First-principles data

PtIr(10-10) surface in R-3m, rhombohedral, 4.7 Å slab / DFT-LDA / average nearest-neighbor distance: 2.525 Å / slab thickness between the outermost nuclei: 3.107 Å / smallest interatomic separation: 2.459 Å
MoVC2(10-10) surface in R-3m, rhombohedral, 3.5 Å slab / GGA-PBEsol / WF: 4.33 eV
InGaAlP3 in Imm2 / r²SCAN / lowest zone-centre optic mode frequency (negative when imaginary): 79.41 cm-1
Hf3S5Se in P3m1, trigonal, neutral V_{Se}, supercell of 36 atoms / r²SCAN (remark: doubtful: the moment doesn't fit the electron count, so bands are partly filled on this k-mesh) / total magnetization of the cell: 1.775 Bohr magnetons / largest local spin magnetic moment μ_spin: 0.270 Bohr magnetons
MnFeNi2 in I-4m2, (100) surface, 7.1 Å film / GGA-PBEsol / density of states within about 0.2 eV of the Fermi energy: 1.010 states/eV per atom / spin polarisation near the Fermi level: -49.95 % / largest local spin magnetic moment μ_spin: 3.991 Bohr magnetons
InLiO2 in R-3m, rhombohedral, As_{O}, 1/14 substitution / SevenNet-l3i5+D3(BJ) (machine-learned potential) / ΔE_sub: 4.47 eV
ScAsSe2Te in R3m, rhombohedral, sheet, 1-layer slab / PET-OMat-S+D3(BJ) (machine-learned potential) / cleavage energy: 0.61 J/m^2
IrAl in R-3m, rhombohedral, neutral H_{i}, 32-atom supercell, Al-rich conditions / PET-MAD-S 1.6 (machine-learned potential) / defect formation enthalpy ΔHf: 0.80 eV